We ran r²SCAN+rVV10 on Cu(SCN)2 [P-1] and found that its spin-phonon shift at the Brillouin zone centre is 19 cm^-1 and its lowest q = 0 optical vibrational frequency among the two magnetically ordered states is 58 cm^-1.